Simulation summary

Task: estimate the harmonic transition-state theory on r2SCAN+rVV10//rev-vdW-DF2 result for the elementary step SiH3Cl* → SiH3* + Cl* on tetragonal WSi2(112) (Si termination) with CO pre-adsorbed at 9.6 per nm² (1.24 nm² cell) (remark: the same calculation in rev-vdW-DF2 missed its lab check on clean surfaces' barriers; the surface itself rearranges; the layer rearranges into a lower form than its reference; an adsorbed state may be short-lived; the layer has a lower arrangement that the search missed; counts from the reactant's rearranged layer; the top may be too high, as its layer is in a higher form than the reactant's; the search may have missed a lower arrangement of the layer; may include a further rebuilding of the surface; the layer is metastable).
Answer: log10(kf/s⁻¹) at 200 °C -2.0, log10(kf/s⁻¹) at 300 °C 0.4 and log10(kf/s⁻¹) at 400 °C 2.1

Task: estimate the harmonic transition-state theory on RPBE//rev-vdW-DF2 result for dissociation of adsorbed Rh(acac)(CO)2 into adsorbed Rh(acac)(CO) and CO on Rh(211) holding 4.5 Si adatoms per nm² (1.78 nm² cell, acac: acetylacetonate) (remark: may be too fast, as any rise to the separated fragments isn't counted).
Answer: log10(kf/s⁻¹) at 200 °C 3.1, log10(kf/s⁻¹) at 300 °C 4.6, log10(kf/s⁻¹) at 400 °C 5.7 and log10 of the reactive sticking probability at 300 °C -8.6